Calculated properties

| crystal | symmetry | case | theory | summed spin population Σρ(Hf) [electrons] | summed spin population Σρ(La) [electrons] | summed spin population Σρ(Nb) [electrons] | summed spin population Σρ(O) [electrons] |
|---|---|---|---|---|---|---|---|
| monoclinic HfO2 | P21/c | La on Hf's site next to Nb on Hf's site, charge -1, spin 1/2, about C1 symmetry | r2SCAN on HSE06 geometries | 0.06 | 0.00 | 0.73 | 0.21 |